Computed values

Si(100)-(2×1) with one OH and one H coadsorbed on each dimer in a non-alternating arrangement along the row, Cl atom (bonded to Nb; Cl-Nb 2.33 Å; one of 4 alike) of intact adsorbed NbCl5, surface concentration Γ = 0.85 nm⁻² by r2SCAN ΔSCF on r2SCAN+rVV10 geometries (remark: not checked against measurements; the surface is metastable, as it has a lower form) => initial-state contribution to the Cl 2p3/2 core-level shift relative to Cl bonded to Nb in gaseous NbCl5, a mean over 5 such atoms -1.07 eV